Computed values

Compound, Space group, Functional, Remark, Energy of mixing from AlN and InN in the F-43m structure [meV/atom]
AlIn3N4, P-43m, DFT-HSE06, doubtful: it includes the strain energy of another functional's geometry, 40.35